First-principles data

| crystal | symmetry | system | method | remark | change in the rigid work of separation per Ge atom (from the pure crystal's) [eV] | peak traction (in rigid separation, estimated at r2SCAN's peak opening) [GPa] | relative change in the peak traction (from the pure crystal's, estimated at r2SCAN's peak opening) [%] |
|---|---|---|---|---|---|---|---|
| Si | Fd-3m, #227 | (110) cleavage through a layer of substitutional Ge on Si sites, Γ_Ge = 1.19 nm⁻² (1 per 4 primitive 2D cells), cell charge q = 0, cleaved between atomic planes spaced by 1.92 Å | r²SCAN+rVV10 on r²SCAN geometries | not checked against measurements | -0.21 | 25.9 | -0.6 |